DFT results

| Formula | Symmetry | Functional | Elastic shear modulus [GPa] | E-modulus [GPa] | Negative ratio of transverse to axial strain | Mass density [g/cm³] | Bulk modulus −V(∂P/∂V) [GPa] | A$_U$ |
|---|---|---|---|---|---|---|---|---|
| RbBa$_4$Sb$_3$O | I4/mcm, no. 140 | r2SCAN+rVV10 | 18.1 | 44.7 | 0.24 | 5.11 | 28.2 | 0.12 |
| Bi$_2$V$_3$(PO$_4$)$_6$ | P1, no. 1 | r2SCAN+U | 34.9 | 89.5 | 0.28 | 4.14 | 67.7 | 0.68 |